Computed values

formula; symmetry; case; functional; remark; result; experiment
AgI3Pb; Cmc21; freestanding sheet, 2 layers; r2SCAN+D3(BJ); doubtful: the result may have an error that comes from the set-up or the analysis; conduction-band effective mass 0.46 m0; -
S2Si; C2/c; -; r2SCAN+D3(BJ); -; "a-axis lattice constant 7.779 Å; b lattice parameter 9.575 Å; c-axis length 5.489 Å; theoretical density 2.114 g/cm^3; ⟨d_NN⟩ 2.128 Å; mean bond length at the S site for 2-fold coordination 2.128 Å"; S2Si (orthorhombic, Ibam): density 2.02 g/cm³
Ge5SSe5Sn; Pm; -; r²SCAN; -; "a-axis lattice constant 6.824 Å; b lattice parameter 3.934 Å; theoretical density 5.232 g/cm^3; ⟨d_NN⟩ 2.611 Å; mean bond length at the Sn site for 6-fold coordination 2.998 Å"; -
NbTa6; C2/m; (100) surface plane, 10.3 Å film; HSE03; doubtful: it includes the strain energy of another functional's geometry; E_surf 2.71 J/m^2; -
Ba2LiO6Ru; Fm-3m; Ca dopant on a Ba site (CaBa), 1 in 8; HSE06; doubtful: it includes the strain energy of another functional's geometry; substitutional energy -0.20 eV; -
InSb2Zr; Amm2; -; r2SCAN+D3(BJ)-ATM+SOC; -; near-Fermi-level density of states (DOS, window half-width ≈ 0.4 eV) 0.331 states/eV per atom; -
NbWGe2Si2; P4mm; neutral Nb vacancy, 24-atom cell, from the pure elements; PET-MAD-S 1.6 (machine-learned potential); -; E_form 4.01 eV; -
NbSnTa; I4mm; (100) surface plane, 5.3 Å film; HSE06; -; theoretical bandgap energy 0.00 eV; -